crystal	symmetry	system	method	work function [eV]
Ti2W3	C2/m	(100) surface, 12.9 Å film	PBE	3.94
Ca2CuO2Br2	I4/mmm	sheet, 3 layers	RPBE	5.40